4H-SiC in P6_3mc, O–O defect pair (O_i–O_i), 4H polytype, charge +1, spin 1/2, about Cs symmetry, nucleus: C with 1 O at 1.39 Å and 2 Si at 1.81 Å, with the most spin / DFT-HSE06 (remark: this charge is never the stable one) / smallest-magnitude principal component of the carbon-13 HFC tensor 28.6 MHz / ¹³C hyperfine tensor eigenvalue with the second-largest absolute value 33.1 MHz / largest-magnitude principal value of the ¹³C hyperfine tensor 255 MHz / core contribution to A_iso(¹³C) -86.1 MHz